DFT results

Task: estimate the r²SCAN + spin-orbit coupling result for CsMnScSe$_{3}$ [Cmcm].
Answer: orbital moments (spins along [0.04 1 0], Mn) 0.021 μB and orbital moments (spins along [1 0 0], Mn) 0.019 μB

Q: What does r²SCAN + spin-orbit coupling give for Pd$_{2}$Pt [P$\bar{3}$m1]?
A: The orbital moments (spins along c, Pd) is 0.042 μB, the orbital moments (spins along c, Pt) is 0.080 μB, the orbital moments (spins along a, Pd) is 0.023 μB and the orbital moments (spins along a, Pt) is 0.130 μB.